monoclinic Ba2Sr2MnFeTa2O12 [C2/m]
functional: HSE06 hybrid DFT
computed smallest direct gap: 2.11 eV

ScAs3Se6 [P2/m]
functional: r2SCAN+rVV10
computed smallest direct gap: 1.01 eV

cubic CsTlMnCl6 [F-43m]
functional: HSE06 hybrid DFT
computed smallest direct gap: 0.82 eV
ρ_calc: 3.69 g/cc
decomposition energy (negative if stable): 107 meV per atom

tetragonal HgMn4Te4 [I4/mmm]
functional: HSE06 hybrid DFT
computed smallest direct gap: 2.93 eV
computed SOC-corrected band gap: 2.35 eV
ρ_calc: 4.95 g/cc
decomposition energy (negative if stable): 23 meV per atom